Computed values

Calculations on the Ge(As) defect in As2CdCs2Sr in #115 (1 of 16 replaced) with r2SCAN+rVV10 yield a total magnetic moment per cell of 1 μB and a largest atomic spin magnetic moment of 0.484 μB.

With B1WC, we obtain for the Mo(Pt) defect in cooperite (platinum monosulfide) (with 12.5% molybdenum) a total magnetic moment per cell of 3.994 μB and a largest atomic spin magnetic moment of 2.926 μB.

Calculations on the K(Ca) defect in CaAl2O4 (monocalcium aluminate) in #11 (1 of 4 replaced) with SCAN+rVV10 (remark: doubtful: the moment doesn't fit the electron count, so bands are partly filled on this k-mesh) yield a total magnetic moment per cell of 0.875 μB and a largest atomic spin magnetic moment of 0.100 μB.

With DFT-PBEsol, we obtain for the P(S) defect in CuFSSr in #129 (1 of 8 replaced) (remark: doubtful) a total magnetic moment per cell of 0.331 μB and a largest atomic spin magnetic moment of 0.051 μB.

Calculations on the N(O) defect (site 4 of 4) in ScTaO4 (scandium tantalate) in #4 (with 6.25% nitrogen) with DFT-PBEsol yield a total magnetic moment per cell of 0.999 μB and a largest atomic spin magnetic moment of 0.434 μB.

With DFT (r2SCAN), we obtain for As substituting for Te (next to 4 Hg) in Mg3Hg2ZnTe6 in P3m1 (1 in 18) (remark: doubtful: the moment doesn't fit the electron count, so bands are partly filled on this k-mesh) a total magnetic moment per cell of 0.556 μB and a largest atomic spin magnetic moment of 0.062 μB.

With DFT (r2SCAN), we obtain for the As(O) defect (site 1 of 5) in Ba2O6SnTi in #25 (1 of 24 replaced) a total magnetic moment per cell of 1 μB and a largest atomic spin magnetic moment of 0.405 μB.

With vdW-DF-cx, we obtain for a neutral N interstitial in Sr5Cu2O8 in I4/mmm (45-atom cell) (remark: doubtful) a total magnetic moment per cell of 0.001 μB and a largest atomic spin magnetic moment of 0.000 μB.

With hybrid DFT (HSE06), we obtain for the Au(Ga) defect in chalcopyrite silver gallium diselenide (1 of 8 replaced) (remark: doubtful) a total magnetic moment per cell of 0.000 μB.

With TASK, we obtain for Ru substituting for Cd in cinnabar CdTe in P3121 (1 in 12) a total magnetic moment per cell of 2.002 μB and a largest atomic spin magnetic moment of 1.537 μB.

With TASK, we obtain for the Ti(In) defect in AlInMgTe4 in #82 (1 of 5 replaced) a total magnetic moment per cell of 1 μB and a largest atomic spin magnetic moment of 1.094 μB.

Calculations on the As(Mo) defect in ZrMo2O8 (zirconium molybdate) in #164 (with 16.7% arsenic) with PBEsol+SOC yield a total magnetic moment per cell of 1 μB, a largest atomic spin magnetic moment of 0.454 μB and a maximum on-site orbital magnetic moment (absolute value) of 0.058 μB.